Calculations on the O_N–B_Al pair in wurtzite AlN (charge 0, spin 1/2, about Cs symmetry, nucleus: Al with 4 N at 1.87 to 1.92 Å, 3.09 Å from the atom with the most spin, mean of 2 alike) with PBEsol on HSE06 geometries (remark: the sign means little, as η is near 1) yield a quadrupole coupling eQVzz/h of ²⁷Al of -2.40 MHz.